Calculations on a surface Mo atom (bonded to 10 Mo, and to N and C of the adsorbate; level with the adsorbate-free surface's top heavy atom; one of 2 alike) beside intact adsorbed 1,3-dimethylimidazol-2-ylidene on bare Mo(110) surface (adsorbed at a surface density of 0.89 × 10¹⁴ per cm²) with RPBE ΔSCF on r2SCAN+rVV10 geometries (remark: its lab check passed, but had no case like this) yield a Mo 3d5/2 BE (vs. E_F, one-point calibration to experiment) of 227.95 eV and a molybdenum 3d5/2 core-electron binding energy shift (ΔCEBE) from the same level in the substrate of 0.06 eV.